Computed values

r²SCAN+rVV10 and r²SCAN gives Bi2GeSe4 (R3m) (remark: signs depend on the cell's orientation) a piezoelectric matrix element d15 (strain-charge form) of -24.9 pC/N, a piezoelectric matrix element d22 (strain-charge form) of -11.0 pC/N, a piezoelectric matrix element d31 (strain-charge form) of 5.6 pC/N and a piezoelectric matrix element d33 (strain-charge form) of -29.3 pC/N. r²SCAN+U and HSE06 gives Fe4LuBaO7 (P2_1) (remark: signs depend on the cell's orientation) a piezoelectric matrix element d34 (strain-charge form) of 15.6 pC/N and a piezoelectric matrix element d36 (strain-charge form) of 9.9 pC/N. r²SCAN+rVV10 and r²SCAN predicts that Al2TeSe2 (I41md) (remark: signs depend on the cell's orientation) has a piezoelectric matrix element d15 (strain-charge form) of -3.8 pC/N, a piezoelectric matrix element d31 (strain-charge form) of -1.8 pC/N and a piezoelectric matrix element d33 (strain-charge form) of 1.9 pC/N. r²SCAN+rVV10 and r²SCAN gives MgHgSn2P4 (I-4) (remark: signs depend on the cell's orientation) a piezoelectric matrix element d14 (strain-charge form) of 3.5 pC/N, a piezoelectric matrix element d15 (strain-charge form) of 0.5 pC/N, a piezoelectric matrix element d31 (strain-charge form) of 0.5 pC/N and a piezoelectric matrix element d36 (strain-charge form) of 2.1 pC/N. r2SCAN meta-GGA predicts that ordered BeSiAs1.5P0.5 (C2) (remark: signs depend on the cell's orientation) has a piezoelectric matrix element d14 (strain-charge form) of 1.2 pC/N, a piezoelectric matrix element d16 (strain-charge form) of -1.8 pC/N, a piezoelectric matrix element d21 (strain-charge form) of -0.9 pC/N, a piezoelectric matrix element d22 (strain-charge form) of -0.1 pC/N, a piezoelectric matrix element d23 (strain-charge form) of 0.7 pC/N and a piezoelectric matrix element d25 (strain-charge form) of 1.5 pC/N. r²SCAN+U and HSE06 gives V3ZrO9 (Cc) (remark: signs depend on the cell's orientation) a piezoelectric matrix element d11 (strain-charge form) of -3.1 pC/N, a piezoelectric matrix element d12 (strain-charge form) of -1.6 pC/N, a piezoelectric matrix element d13 (strain-charge form) of 0.3 pC/N, a piezoelectric matrix element d15 (strain-charge form) of -3.1 pC/N, a piezoelectric matrix element d24 (strain-charge form) of -0.1 pC/N and a piezoelectric matrix element d26 (strain-charge form) of 2.3 pC/N. r2SCAN meta-GGA predicts that CsZn2BO3Cl2 (R32) (remark: signs depend on the cell's orientation) has a piezoelectric matrix element d11 (strain-charge form) of 2.6 pC/N and a piezoelectric matrix element d14 (strain-charge form) of -4.3 pC/N. r²SCAN+rVV10 and r²SCAN gives AlAgTeS (Cc) (remark: signs depend on the cell's orientation) a piezoelectric matrix element d11 (strain-charge form) of -3.2 pC/N, a piezoelectric matrix element d12 (strain-charge form) of 1.4 pC/N, a piezoelectric matrix element d13 (strain-charge form) of 2.3 pC/N, a piezoelectric matrix element d15 (strain-charge form) of -10.2 pC/N, a piezoelectric matrix element d24 (strain-charge form) of 9.5 pC/N and a piezoelectric matrix element d26 (strain-charge form) of 5.0 pC/N.